Simulation summary

Task: estimate the optB86b-vdW result for lead magnesium sulfide (Pb<sub>3</sub>MgS<sub>4</sub>) (No. 123) ((001) plane strained biaxially by +3%).
Answer: electron effective mass 0.17 m_0

Task: estimate the HSE03+SOC result for niobium tungsten nickel germanide (NbW<sub>3</sub>Ni<sub>4</sub>Ge<sub>4</sub>) (No. 6) ((001) plane strained biaxially by -0.75%).
Answer: calculated electronic band gap 0.00 eV

Q: What does DFT-PBEsol give for tin zirconium oxide (SnZrO<sub>3</sub>) (No. 38)?
A: The energy at which optical absorption first reaches 10 per micrometre is 3.068 eV, the reflectance at 589 nm is 22.29 %, the index of refraction at 589 nm is 2.789, the imaginary refractive index (589 nm) is 0.000, the index of refraction at 193 nm is 2.269 and the imaginary refractive index (193 nm) is 2.084.

Q: What does evGW@r²SCAN give for BiSbS<sub>3</sub> (No. 12) (lattice parameters set to BiSbSe<sub>3</sub> values)?
A: The calculated electronic band gap is 1.70 eV.

Task: estimate the DFT (r2SCAN) result for Ga<sub>2</sub>Al<sub>4</sub>AsP<sub>5</sub> (No. 156).
Answer: mass density 3.176 g cm⁻³, mean nearest-neighbor separation 2.371 Å, a-axis length 3.889 Å, c-axis length 19.05 Å and average distance from the P site to its 4 nearest neighbors 2.373 Å

Task: estimate the hybrid DFT (HSE06) result for Mg5BeSSe5 (R3).
Answer: electron effective mass 0.21 m_0

Q: What does hybrid DFT (HSE06) give for beryllium cadmium telluride (BeCd<sub>5</sub>Te<sub>6</sub>) (No. 156) (lattice parameters set to BeZn<sub>5</sub>Te<sub>6</sub> values)?
A: The calculated E<sub>g</sub> (direct) is 2.268 eV.

Task: estimate the rSCAN result for BeMg<sub>3</sub>S<sub>2</sub>Se<sub>2</sub> (No. 160) ((10-10) plane strained biaxially by -1.5%).
Answer: electron effective mass 0.27 m_0

Q: What does DFT-PBEsol give for Cr2P2O7 (P21/c)?
A: The calculated electronic band gap is 0.75 eV.

Q: What does DFT-PBEsol give for GeSe<sub>2</sub> (No. 43) ((100) plane strained biaxially by -1.2%)?
A: The mean atomic volume is 28.2 Å³/atom.

Q: What does DFT (LDA) give for titanium telluride (Ti<sub>3</sub>Te<sub>4</sub>) (No. 148) ((0001) plane strained biaxially by -1%)?
A: The calculated electronic band gap is 0.00 eV.

Task: estimate the DFT-PBEsol result for calcium lead hafnium oxide (CaPb<sub>2</sub>Hf<sub>3</sub>O<sub>9</sub>) (No. 65).
Answer: mean atomic volume 13.8 Å³/atom

Q: What does EAM (force field) give for intermetallic Co<sub>3</sub>Pt<sub>7</sub> (No. 12)?
A: The bulk modulus B<sub>0</sub> is 274 GPa.

Task: estimate the r²SCAN+D3(BJ) result for C<sub>4</sub>H<sub>6</sub>O<sub>2</sub> (No. 43) (pressure: 4 GPa).
Answer: mean atomic volume 7.6 Å³/atom

Task: estimate the TM result for PbCd3S4 (Pm) (remark: doubtful: it relaxed to a cell whose proportions differ from the given one's by over 8%).
Answer: energy at which optical absorption first reaches 10 per micrometre 2.335 eV, reflectance at 589 nm 27.86 %, index of refraction at 589 nm 3.215, imaginary refractive index (589 nm) 0.241, index of refraction at 193 nm 1.934 and imaginary refractive index (193 nm) 1.883

Q: What does DFT-PBEsol give for monoclinic Mn3 Y1 Zn9 (#12) (remark: not the ground state)?
A: The mass density is 7.313 g cm⁻³, the mean nearest-neighbor separation is 2.578 Å, the a-axis length is 5.079 Å, the b is 12.31 Å, the c-axis length is 6.571 Å and the angle between the a and c axes of the conventional cell is 111.5 degrees.

Q: What does MACE-MPA-0+D3(BJ) (machine-learned potential) give for C5H5ClIN (P21/m) (-0.75% uniaxial strain along [001]) (remark: doubtful: it relaxed to a cell whose proportions differ from the given one's by over 8%)?
A: The strain energy is 0.075 meV/atom and the longitudinal stress in uniaxial tension (+) or compression (−) is -0.211 GPa.

Q: What does hybrid DFT (HSE06) give for intermetallic Pd<sub>4</sub>In<sub>3</sub> (No. 148) (+1.5% axial strain in the [1-100] direction)?
A: The calculated electronic band gap is 0.00 eV.

Task: estimate the DFT-PBEsol result for rubidium silver cadmium sulfide (RbAgCdS<sub>2</sub>) (No. 13).
Answer: m<sub>h</sub>* (harmonic average over directions) 0.856 m_0

Q: What does PET-OMat-S (machine-learned potential) give for intermetallic AgAu<sub>7</sub>CuSn<sub>2</sub> (No. 8)?
A: The mean atomic volume is 19.3 Å³/atom.

Q: What does rev-vdW-DF2 give for H<sub>8</sub>TiN<sub>2</sub>F<sub>6</sub> (No. 164) (pressure: 2 GPa)?
A: The energy at which optical absorption first reaches 10 per micrometre is 4.963 eV, the reflectance at 589 nm is 6.544 %, the index of refraction at 589 nm is 1.688, the imaginary refractive index (589 nm) is 0.000, the index of refraction at 193 nm is 1.317 and the imaginary refractive index (193 nm) is 0.399.

Experiment gives SiO2 (amorphous) an electron mass of 0.5 m_e (film, tunnelling effective mass, thermally grown thin oxide, Fowler-Nordheim tunnelling).
Task: estimate the DFT (r2SCAN) result for coesite (SiO2) (C2/c) (+0.8% biaxial strain in the (010) plane).
Answer: electron effective mass 0.47 m_0

Task: estimate the MACE-MPA-0 (machine-learned potential) result for palladium nickel silicide (Pd<sub>2</sub>NiSi<sub>4</sub>) (No. 12).
Answer: VRH shear modulus G 37.27 GPa, Hill-averaged Young's modulus 102.2 GPa, ν (Hill average) 0.372, aggregate compressional wave velocity V<sub>P</sub> 5.470 km/s, isotropic aggregate V<sub>S</sub> 2.473 km/s and elastic Debye temperature θ<sub>D</sub> 337.1 K

Task: estimate the PET-OMAD-S (machine-learned potential) result for Ga<sub>5</sub>N<sub>3</sub>As<sub>2</sub> (No. 160).
Answer: mean atomic volume 15.3 Å³/atom